{"compound": "TlGaSn2Se6", "space_group": "P1, no. 1", "system": "element: Tl", "method": "PET-MAD, harmonic (on a structure that the potential relaxed and DFT didn't)", "lowest optical phonon at Γ (negative if imaginary) by a learned potential [cm⁻¹]": 16, "highest phonon at Γ without the LO shift by a learned potential [cm⁻¹]": 251, "lowest phonon among the waves that double the cell (negative if imaginary) by a learned potential [cm⁻¹]": 11, "most imaginary phonon (negative, or 0 if there is none) by a learned potential [cm⁻¹]": 0, "top of the phonon spectrum by a learned potential [cm⁻¹]": 258, "mean phonon frequency by a learned potential [cm⁻¹]": 126}
{"compound": "Ti4MoSb", "space_group": "P4/mmm, no. 123", "method": "PET-OMAD, harmonic (on a structure that the potential relaxed and DFT didn't)", "lowest optical phonon at Γ (negative if imaginary) by a learned potential [cm⁻¹]": 95, "highest phonon at Γ without the LO shift by a learned potential [cm⁻¹]": 269, "lowest phonon among the waves that double the cell (negative if imaginary) by a learned potential [cm⁻¹]": 10, "most imaginary phonon (negative, or 0 if there is none) by a learned potential [cm⁻¹]": 0, "top of the phonon spectrum by a learned potential [cm⁻¹]": 283, "mean phonon frequency by a learned potential [cm⁻¹]": 172}